## PuCd2NaO6 (R3, No. 146)
DFT-r2SCAN results
conduction-band effective mass: 4.60 m_e

## TiFe2O5 (P1, No. 1)
r2SCAN+U results
energy above hull (E_hull): 25 meV atom⁻¹
ρ: 4.34 g/cc
measured: TiFe2O5 (pseudobrookite, Cmcm): density 4.6 g/cm³